Formula & Space group & Case & Functional & Remark & Calculated bandgap [eV] & measured \\
\hline
ordered CsBr$_{0.5}$I$_{0.5}$ & P4/mmm & (110) surface, t$_{film}$ = 9.3 Å & HSE06@PBE & - & 4.50 & - \\
ZrGeSi4N8 & F-43m & - & HSE03 & - & 4.11 & - \\
ordered Si$_{0.5}$Sn$_{0.5}$ & P$\bar{6}$m2 & - & PBE0 & - & 1.27 & - \\
Pd & - & (10$\bar{1}$0)-oriented film, thickness ~9 Å, Rh replacing the outermost Pd atoms & r²SCAN & - & 0.00 & - \\
CsVBr$_3$ & P6$_3$/mmc & (11$\bar{2}$0) surface, t$_{film}$ = 14.9 Å & PBEsol & not the ground state & 0.00 & - \\
V$_2$Fe$_2$BiSb & P$\bar{4}$m2 & - & TPSS & - & 0.40 & - \\
Ni$_3$Te$_2$ & P2$_1$/m & (001) surface, t$_{film}$ = 15.2 Å & r²SCAN & - & 0.00 & - \\
ZrO$_2$ & Pnma & (001) surface, t$_{film}$ = 19.4 Å & PBEsol & - & 3.78 & bulk ZrO2 (phase not stated): band gap = 5.8 eV (indirect) \\
MoSeTe & P63mc & sheet, 1 layer & HSEsol & - & 1.86 & - \\
YAgTe$_2$ & P$\bar{4}$2$_1$m & (100) surface, t$_{film}$ = 6.9 Å & HSE06 & - & 2.04 & - \\
CaZn2P2 & C2/m & - & mBJ & - & 1.47 & - \\
KLiTaNbO$_6$ & R3 & - & HSE06@PBE & - & 4.70 & - \\